Computed values

* reaction MoH2Cp2* → MoHCp2* + H* on Si-terminated tetragonal MoSi2(112) precovered with 6.1 Cl per nm², slab area 1.65 × 10⁻¹⁴ cm² per cell: RPBE//rev-vdW-DF2 (remark: the surface itself rearranges; the layer rearranges into a higher form than its reference, and a lower one may exist; the search may have missed a lower arrangement of the layer; may include a further rebuilding of the surface; getting through the layer probably has a higher barrier; it binds differently on the clean surface) ETS(covered) − ETS(clean), both relative to the gas phase 1.67 eV
* CH3CH2I* → CH3CHI* + H* on Rh(111) precovered with 9.9 CO/nm², slab area 1.01 × 10⁻¹⁴ cm² per cell: r²SCAN+rVV10//rev-vdW-DF2 (remark: the same calculation in rev-vdW-DF2 missed its lab check on clean surfaces' barriers; the slab's lower magnetic state isn't used; the clean surface's value is doubtful) ETS(covered) − ETS(clean), both relative to the gas phase 1.32 eV
* the reaction CH3OH* → CH3* + OH* on Ru(0001) precovered with 1.9 (MeCp) per nm², 1.59 nm² cell: RPBE//rev-vdW-DF2 (remark: the clean surface's cell may differ in width) ETS(covered) − ETS(clean), both relative to the gas phase -0.04 eV
* the reaction BH3* → BH2* + H* on Mo(321) precovered with 1.8 acac per nm², 1.67 nm² cell, acac: acetylacetonate: rev-vdW-DF2 (remark: this method missed its lab check on clean surfaces' barriers; the layer has a lower arrangement that the search missed; the clean surface's cell may differ in width) ETS(covered) − ETS(clean), both relative to the gas phase -0.13 eV